DFT results

[r²SCAN+SOC] HfZrCo in Fmmm: orbital magnetic moment of cobalt with spins along c = 0.045 μ_B
[r²SCAN+SOC] orthorhombic MnFe₂Pt₅ in Cmmm: μ_orb of Mn (spins ∥ b) = 0.036 μ_B, μ_orb of Fe (spins ∥ b) = 0.048 μ_B, orbital magnetic moment of manganese with spins along c = 0.039 μ_B, orbital magnetic moment of iron with spins along c = 0.041 μ_B
[r²SCAN+SOC] tetragonal Mn₄Co₃Rh in I4/mmm: orbital magnetic moment of manganese with spins along c = 0.017 μ_B, local orbital moment on Mn for spin quantisation along the a axis = 0.017 μ_B
[r²SCAN+SOC] V2CrNiIr2Al2 in P-4m2: orbital magnetic moment of vanadium with spins along c = 0.002 μ_B, orbital magnetic moment of nickel with spins along c = 0.021 μ_B, orbital magnetic moment of vanadium with spins along [110] = 0.010 μ_B, orbital magnetic moment of chromium with spins along [110] = 0.010 μ_B, orbital magnetic moment of nickel with spins along [110] = 0.017 μ_B
[r²SCAN+SOC] tetragonal Zr₆CoRh in I4/mmm: local orbital moment on Rh for spin quantisation along the a axis = 0.014 μ_B
[r²SCAN+SOC] LaScNi17 in R3m: orbital magnetic moment of lanthanum with spins along c = -0.010 μ_B, orbital magnetic moment of scandium with spins along c = -0.008 μ_B, local orbital moment on La for spin quantisation along the a axis = -0.009 μ_B, local orbital moment on Sc for spin quantisation along the a axis = -0.006 μ_B
[r²SCAN+SOC] hexagonal Ti₂Co₃Ge in P6₃/mmc: orbital magnetic moment of titanium with spins along c = -0.007 μ_B, orbital magnetic moment of cobalt with spins along c = 0.029 μ_B, local orbital moment on Ti for spin quantisation along the a axis = -0.012 μ_B, local orbital moment on Co for spin quantisation along the a axis = 0.031 μ_B
[r²SCAN+SOC] trigonal SrFeTeO₆ in P3̄1c: iron orbital moment m_orb for the [0 1 −0.37] spin direction = 0.001 μ_B, iron orbital moment m_orb for the [0 1 0.61] spin direction = 0.015 μ_B
[r²SCAN+SOC] orthorhombic Sc₂CoZn in Cmcm: orbital magnetic moment of scandium with spins along c = -0.006 μ_B, μ_orb of Sc (spins ∥ b) = -0.006 μ_B
[r²SCAN+SOC] hexagonal Ba₅Ru₂O₁₀ in P6₃/mmc: orbital magnetic moment of ruthenium with spins along c = -0.011 μ_B, local orbital moment on Ru for spin quantisation along the a axis = -0.012 μ_B
[r²SCAN+SOC] tetragonal VCrNi₁₄ in P4/mmm: orbital magnetic moment of chromium with spins along c = -0.001 μ_B, local orbital moment on Cr for spin quantisation along the a axis = 0.002 μ_B
[r²SCAN+SOC] tetragonal CrCo₃Ni₄ in I4/mmm: orbital magnetic moment of chromium with spins along c = -0.001 μ_B, local orbital moment on Cr for spin quantisation along the a axis = 0.004 μ_B
[r²SCAN+SOC] monoclinic BiMnCl₆ in C2: μ_orb of Mn (spins ∥ b) = -0.004 μ_B, manganese orbital moment m_orb for the [0.85 0 1] spin direction = -0.003 μ_B
[r²SCAN+SOC] trigonal InGeIrO₆ in P3̄1c: orbital magnetic moment of oxygen with spins along c = 0.011 μ_B, orbital magnetic moment of oxygen with spins along [1 1̄ 0] = 0.014 μ_B
[r²SCAN+SOC] orthorhombic AgMnSnS₄ in Imma: orbital magnetic moment of manganese with spins along c = -0.005 μ_B, local orbital moment on Mn for spin quantisation along the a axis = 0.003 μ_B
[r²SCAN+SOC] TaCoNiRh in Pmmm: local orbital moment on Ni for spin quantisation along the a axis = 0.003 μ_B
[r²SCAN+SOC] monoclinic Pd₈Pt₂Ag in C2/m: platinum orbital moment m_orb for the [−0.27 0 1] spin direction = 0.183 μ_B, μ_orb of Pt (spins ∥ b) = 0.164 μ_B
[r²SCAN+SOC] monoclinic TlYCrCl₆ in C2: μ_orb of Cr (spins ∥ b) = -0.009 μ_B
[r²SCAN+SOC] tetragonal FeZnGe₄ in I4/mcm: orbital magnetic moment of iron with spins along c = 0.034 μ_B, local orbital moment on Fe for spin quantisation along the a axis = 0.035 μ_B
[r²SCAN+SOC] NiPt5 in C2/m: nickel orbital moment m_orb for the [0.56 0 1] spin direction = 0.027 μ_B, μ_orb of Ni (spins ∥ b) = -0.002 μ_B
[r²SCAN+SOC] VMnGa5 in Cmmm: local orbital moment on Mn for spin quantisation along the a axis = 0.021 μ_B, μ_orb of Mn (spins ∥ b) = 0.016 μ_B
[r²SCAN+SOC] orthorhombic NaMn₂GaSe₄ in Pmn2₁: orbital magnetic moment of manganese with spins along c = 0.013 μ_B, local orbital moment on Mn for spin quantisation along the a axis = 0.012 μ_B
[r²SCAN+SOC] Na2Mn(AsO4)(CO3) in P21/m: μ_orb of Mn (spins ∥ b) = -0.008 μ_B
[r²SCAN+SOC] tetragonal SrMnAuP in P4/nmm: orbital magnetic moment of manganese with spins along c = 0.009 μ_B, local orbital moment on Mn for spin quantisation along the a axis = 0.011 μ_B
[r²SCAN+SOC] tetragonal YFe₂P₂ in I4/mmm: orbital magnetic moment of iron with spins along c = 0.029 μ_B, local orbital moment on Fe for spin quantisation along the a axis = 0.029 μ_B
[r²SCAN+SOC] V2FeGe in Ama2: orbital magnetic moment of iron with spins along c = 0.044 μ_B, μ_orb of Fe (spins ∥ b) = 0.044 μ_B
[r²SCAN+SOC] tetragonal CrFeRh in I4mm: orbital magnetic moment of chromium with spins along c = -0.015 μ_B, orbital magnetic moment of iron with spins along c = 0.052 μ_B, orbital magnetic moment of rhodium with spins along c = 0.044 μ_B, μ_orb of Cr (spins ∥ b) = -0.003 μ_B, μ_orb of Fe (spins ∥ b) = 0.044 μ_B, μ_orb of Rh (spins ∥ b) = 0.044 μ_B
[r²SCAN+SOC] NaLi2MnO4 in Pmn21: local orbital moment on Mn for spin quantisation along the a axis = -0.021 μ_B, μ_orb of Mn (spins ∥ b) = -0.020 μ_B
[r²SCAN+SOC] orthorhombic YFeRu in Imma: local orbital moment on Fe for spin quantisation along the a axis = 0.059 μ_B, local orbital moment on Ru for spin quantisation along the a axis = 0.019 μ_B, orbital magnetic moment of iron with spins along c = 0.057 μ_B, orbital magnetic moment of ruthenium with spins along c = 0.030 μ_B
[r²SCAN+SOC] TaFeB2 in Pnma: local orbital moment on Ta for spin quantisation along the a axis = -0.005 μ_B
[r²SCAN+SOC] hexagonal CrFeCo₆ in P6̄m2: orbital magnetic moment of chromium with spins along c = -0.005 μ_B, orbital magnetic moment of iron with spins along c = 0.065 μ_B, local orbital moment on Fe for spin quantisation along the a axis = 0.063 μ_B
[r²SCAN+SOC] AgCrZrS4 in Imma: local orbital moment on Cr for spin quantisation along the a axis = -0.018 μ_B, orbital magnetic moment of chromium with spins along c = -0.019 μ_B